rev-vdW-DF2 gives MoCsO3 [P4mm, no. 99] a density ρ of 5.31 g/cm^3, a formation energy with respect to competing phases of 203 meV atom⁻¹ and a DOS at EF of 0.49 per eV per atom. r²SCAN predicts that alpha-Al4SiC4 has a heat of formation of -0.09 eV per atom.